DFT results

- SnSiO4 [P2]: MACE-MPA-0 (machine-learned potential) lowest optical-branch frequency at the BZ center (negative for an imaginary mode) 59.05 1/cm
- MgLu2Ta [Fm-3m]: MACE-MPA-0 (machine-learned potential) lowest optical-branch frequency at the BZ center (negative for an imaginary mode) 66.07 1/cm
- Cd3SeTe2 [P3m1]: PBE+D3 lowest optical-branch frequency at the BZ center (negative for an imaginary mode) 24.13 1/cm
- Cr3Fe3Ge2 [Amm2]: SevenNet-l3i5 (machine-learned potential) lowest optical-branch frequency at the BZ center (negative for an imaginary mode) 55.71 1/cm
- half-Heusler YNiBi [F-43m]: SevenNet-l3i5 (machine-learned potential) lowest optical-branch frequency at the BZ center (negative for an imaginary mode) 120.5 1/cm
- zhangpeishanite (BaFCl): PBEsol lowest optical-branch frequency at the BZ center (negative for an imaginary mode) 80.22 1/cm, orientationally averaged electronic relative permittivity ε_r,∞ 3.056, orientationally averaged refractive index in the long-wavelength limit 1.748, linear birefringence (e-ray index minus o-ray index) -0.012 [experiment: refractive index = 1.64 (tetragonal, at 589 nm)]
- ordered RuPtGe0.5Si1.5 [Pm]: SevenNet-0 (machine-learned potential) lowest optical-branch frequency at the BZ center (negative for an imaginary mode) 56.78 1/cm
- Ga2InP3 [P3m1]: PBEsol lowest optical-branch frequency at the BZ center (negative for an imaginary mode) 56.33 1/cm